Crystal, Symmetry, Case, Functional, Remark, Result
the gas-phase dissociative electron attachment e⁻ + B(SiCl3)Cl2 → B(SiCl3)Cl⁻ + Cl, -, -, PBE0-D3(BJ)//ωB97X-D3(BJ), not checked against measurements; a ground state's spin is unsure, thermodynamic threshold energy at 0 K 3.12 eV
tetragonal (P42/nmc) HfO2 with La on 9.38% of the cation sites and P on 9.38% of the cation sites, -, "stress-free, one quasi-random Hf26La3P3O64 cell", r²SCAN+rVV10, "the tetragonal cell is distorted, and is tetragonal only on average", Born effective charge Z* of La (average) 4.26 e; Born effective charge Z* of Hf (average) 5.18 e; Born effective charge Z* of P (average) 4.10 e; Born effective charge Z* of O (average) -2.50 e
OCH3-covered SiO2(101) in the α-cristobalite phase with an areal density of 4.9 OCH3/nm², -, "reaction OMe* + aniline → NHPh* + MeOH, 1.63 nm² cell", r²SCAN+rVV10, this method missed its lab check on barriers, activation energy Ea referenced to the adsorbed state 1.95 eV; energy of the transition state with respect to the separated reactants 1.31 eV
F/W(110) with 14.2 F atoms nm⁻² adsorbed on the originally clean surface, -, "reaction F(g) → F(surface), 0.85 nm² cell", r²SCAN+rVV10, this method missed its lab check, "integral reaction energy at this coverage, averaged from zero coverage -5.02 eV"
diamond cubic Si, Fd-3m, "Pt on Si's site next to Zn on Si's site, net spin 0 μB at charge 0 and 1 μB at charge -1", HISS, such values missed their lab check, "photon energy of vertical emission on electron capture at charge 0, if radiative 0.20 eV; vertical optical transition energy for electron ionization at q = -1 0.54 eV; vertical emission energy for radiative hole capture at charge state -1 0.88 eV; optical ionization energy (vertical) for hole detrapping from charge 0 1.22 eV"
"bcc Mo bicrystal containing interstitial H at an asymmetric Σ75 boundary, (3 -4 0)∥(2 -11 10), misoriented by 52.2°", -, "site ranked 107 of 210 from the most stable by a learned potential, 0.67 solute atoms per nm²", DFT-PBEsol, not checked against measurements, solute segregation energy with respect to the most stable solute site in bulk Mo (negative for attraction) -0.23 eV
a-InGaZnO (In:Ga:Zn = 2:1:1), -, "O atom (bonded to 3 In and 1 Zn; to 3 In without the defect; 3.72 Å from the defect) at an O vacancy holding one H (charge +1; as H on metal; the missing O was bonded to 1 In, 1 Ga and 2 Zn; nearest metals In at 1.9 Å, Zn at 2.0 Å, Zn at 2.1 Å, Ga at 2.2 Å and Ga at 3.6 Å)", DFT (r2SCAN), such values missed their lab check; a learned potential made the glass, C_Q(¹⁷O) 4.07 MHz; EFG asymmetry parameter η 0.47
amorphous Si3N4 with 4.3 NH2 and 4.3 NH per nm², -, "C atom (bonded to 3 H and Al; one of 2 alike) of intact adsorbed AlMe2Cl, coverage 0.86 per nm²", HSE06 ΔSCF on r²SCAN+rVV10 geometries, "not checked against measurements; one small patch, and a learned potential made the glass; the surface is metastable, as it has a lower form", C 1s core-electron binding energy shift (ΔCEBE) relative to C attached to 3 H and Al in an isolated (CH3)2AlCl molecule -2.84 eV
gas-phase reaction BMe(NMe2)2 → B(NMe2)2 + Me, -, -, ωB97M(2)//PBE0-D3(BJ), not checked against measurements, BDE_298 425.1 kJ mol⁻¹
S substituting for Co at the coincidence interface of Si-terminated CoSi2(111) with Ti(0001), -, "most stable site, one solute atom per 0.86 nm², matched at 7:12 surface cells, rotated by 10.9°, Ti strained by -2.2% and -2.2%", DFT (r2SCAN), "an idealized interface, with no sites tried inside the Ti; the partner has distorted; a lower, rearranged form isn't counted; the host has moments that may be an artifact; the interface was relaxed in a higher electronic state", r_min(S–Ti) measured from the solute 2.38 angstrom; r_min(S–Si) measured from the solute 2.46 angstrom; Bader charge of solute S -1.25 e; local magnetic moment of the S solute from Hirshfeld analysis 0.00 Bohr magnetons; Voronoi volume of the S solute 14.4 Å3
gaseous MnF, -, name: manganese monofluoride, r²SCAN-D4//ωB97X-D3(BJ), "the quintet is spin-contaminated, so the true gap may differ much", quintet electronic energy relative to the septet 0.83 eV
"single Fe atom on free-standing monolayer 1H-WS2 with a V_WS3 vacancy complex (one W and three neighbouring S, cut from the upper face)", -, "where it lands from above, in a periodic sheet of 77 atoms", HSE06+rVV10 on r²SCAN+rVV10 geometries, -, highest occupied molecular orbital (HOMO) energy with respect to the vacuum on the atom's side of the sheet -5.99 eV; lowest unoccupied level relative to vacuum on the atom side -5.41 eV